## CSe2 in Pbcn, No. 60
M06-2X results
remark: doubtful: differences from other cells or methods may come from unequal k-meshes, smearings or other settings
calculated band gap: 5.09 eV

## ordered In0.6Al0.4P0.6As0.4 in R3m, No. 160, at 1 GPa
SCAN results
calculated smallest direct gap: 1.094 eV